Q: What does PET-MAD-S 1.6 (machine-learned potential) give for Al<sub>3</sub>NPAs (space group #156)?
A: The lowest q = 0 optical phonon frequency ν<sub>opt</sub> (minus sign if imaginary) is 85.36 cm-1.

Q: What does PBE give for zinc arsenide (Zn<sub>3</sub>As<sub>2</sub>) (space group #137) (lattice fixed to that of Zn<sub>3</sub>P<sub>2</sub>)?
A: The lowest q = 0 optical phonon frequency ν<sub>opt</sub> (minus sign if imaginary) is -46.41 cm-1.

Task: estimate the PBEsol result for hexagonal WN (space group #187) (ε<sub>biax</sub> = -1.5% in the (11-20) plane).
Answer: lowest q = 0 optical phonon frequency ν<sub>opt</sub> (minus sign if imaginary) 498.2 cm-1

Q: What does EAM (force field) give for Fe4Ni (space group Fmmm)?
A: The lowest q = 0 optical phonon frequency ν<sub>opt</sub> (minus sign if imaginary) is 52.32 cm-1.

Task: estimate the PBEsol result for Ru11Rh (space group Amm2).
Answer: lowest q = 0 optical phonon frequency ν<sub>opt</sub> (minus sign if imaginary) 130.6 cm-1

Task: estimate the SevenNet-l3i5 (machine-learned potential) result for scandium lutetium aluminum oxide (Sc<sub>2</sub>LuAlO<sub>6</sub>) (space group #146).
Answer: lowest q = 0 optical phonon frequency ν<sub>opt</sub> (minus sign if imaginary) 150.0 cm-1

Q: What does r2SCAN give for ordered Sn<sub>0.125</sub>Si<sub>0.875</sub> (space group #25) (lattice fixed to that of GeSi<sub>7</sub>)?
A: The lowest q = 0 optical phonon frequency ν<sub>opt</sub> (minus sign if imaginary) is 76.82 cm-1.

Task: estimate the PBEsol result for thorium germanide (Th<sub>3</sub>Ge<sub>2</sub>) (space group #127).
Answer: lowest q = 0 optical phonon frequency ν<sub>opt</sub> (minus sign if imaginary) 63.39 cm-1